Calculated properties

[DLPNO-CCSD(T)/CBS//B3LYP-D4 plus ωB97M-V/SMD solvation] H2O2 cleavage of the Al-N bond in Al(OH)2(H2O)-NHAl(OH)2(H2O), a cluster model of AlN, in aqueous solution, with the O-O bond of H2O2 left intact, 3 further explicit waters, etchant at 1 mol/L, a path on which the metal first binds the new group (remark: this method missed its lab check; the metal has fewer neighbors than in many solids, so may react far more easily than its film; the metal may hold too few waters; ωB97M-V's barriers on metals are below measured ones; forms with a further bridge, which can be much lower, were left out): log10 of the Eyring rate per bond in s⁻¹ (25 °C, 1 mol/L of etchant) = 0.9
[rev-vdW-DF2] bare Ru(0001) surface, band of the antisymmetric Ru-N stretch of N bonded to C and three Ru (2 modes per cell) at the reacting site after the step NMe2* → NMe* + CH3* (earlier: NMe2 is adsorbed alone), 1.0 nm² cell (remark: not checked against measurements; the product may have lower forms): infrared intensity (per cell, field normal to the surface) = 0.0 km/mol
[RPBE//rev-vdW-DF2] elementary step Co(CO)3(NO)* ⟶ Co(CO)3* + NO* on CoSi2(111) (Si termination) precovered with 5.4 CH3/nm², 1.12 nm² cell (remark: the surface itself rearranges; the reactant is unbound in this method, so this means little): activation barrier from the adsorbed reactant = 0.44 eV
[r²SCAN+rVV10] hydroxylated α-cristobalite SiO2(101) with 4.9 single silanols per nm², reaction O-Cu(dmap)* + H2O → O-Cu(OH)* + Hdmap (co-reactant's ligand exchange; following O-H* + Cu(dmap)2 → O-Cu(dmap)* + Hdmap; the grafted Cu is bonded to one O and one OH of the surface; dmap = 1-dimethylamino-2-propoxo), 1.63 nm² cell (remark: this method missed its lab check on barriers; the reference surface relaxed to a lower form): activation barrier (from the adsorbed state) = 0.94 eV, transition-state energy (relative to the separated reactants) = 0.20 eV, reverse barrier (from the adsorbed products) = 0.32 eV, overall barrier (largest rise from any state to a later one, desorption included) = 2.18 eV
[G0W0@ωB97X-D3(BJ)//ωB97X-D3(BJ)] gaseous SiF3(acac), name: (acetylacetonato)trifluorosilane: binding energy of occupied level 13 (counted from the highest, with levels of like energy grouped) = 16.1 eV, binding energy of occupied level 14 (counted from the highest, with levels of like energy grouped) = 16.1 eV, binding energy of occupied level 15 (counted from the highest, with levels of like energy grouped) = 16.8 eV, binding energy of occupied level 16 (counted from the highest, with levels of like energy grouped) = 16.9 eV, binding energy of occupied level 17 (counted from the highest, with levels of like energy grouped) = 17.7 eV, binding energy of occupied level 18 (counted from the highest, with levels of like energy grouped) = 18.1 eV
[PBEsol on HSE06 geometries] monoclinic HfO2 in P21/c, Nb on Hf's site next to Y on Hf's site, charge +1, spin 1/2, about C1 symmetry: net spin on all the Hf atoms = -0.04 electrons, net spin on all the Nb atoms = 0.00 electrons, net spin on all the O atoms = 1.05 electrons, net spin on all the Y atoms = 0.00 electrons
[r²SCAN on HSE06 geometries] wurtzite GaN in P63mc, Li on Ga's site next to interstitial Li, charge 0, spin 1/2, about Cs symmetry, nucleus: Ga with 4 N at 1.94 to 1.95 Å, 4.36 Å from the atom with the most spin, mean of 2 alike: quadrupole coupling eQVzz/h of ⁶⁹Ga = 3.17 MHz, net spin on the atom (in its Voronoi cell) = 0.001 electrons
[DFT (r2SCAN)] KTaO3 in Pm-3m, cubic perovskite structure, in shear on (110) along [1-10], other stresses relaxed (remark: past the first instability in r2SCAN): true shear stress (at 1.4% shear strain) = 2.68 GPa, true shear stress (at 3.5% shear strain) = 6.64 GPa, true shear stress (at 7% shear strain) = 13.0 GPa, true shear stress (at 10.5% shear strain) = 18.6 GPa, true shear stress (at 14% shear strain) = 23.4 GPa, true shear stress (at 17.5% shear strain) = 27.1 GPa